## rutile GeO2, (Si_Ge + As_Ge) complex, orthorhombic C_2v center, charge q = -1
PBEsol at r²SCAN's lattice results
interatomic distance d_Si–O from the defect Si, averaged over 4 adjacent O atoms: 1.764 Å

## beta-Ga2O3 [C2/m], (Ti_Ga + Si_Ga) complex, charge +1, at a 4-fold site of Ga and a 6-fold site of Ga, Cs symmetry
PBEsol at r²SCAN's lattice results
interatomic distance d_Si–O from the defect Si, averaged over 4 adjacent O atoms: 1.659 Å